| Crystal | Case | Functional | Remark | ΔG‡ at 25 °C (maximum rise in G from the reactants or any prior minimum) [kJ mol⁻¹] | log₁₀(k_TST/s⁻¹) per bond (25 °C, [preassociated etchant] = 1 M) |
|---|---|---|---|---|---|
| aqueous Si(OSiH3)2(OH)-OSiH3 + HF + H3O⁺ reaction (Si–O cleavage, SiO2 cluster model) | 3 additional explicit water molecules, 1 M preassociated etchant, associative pathway | ωB97M-V/C-PCM//B3LYP-D4 | this method missed its lab check | 80.4 | -1.3 |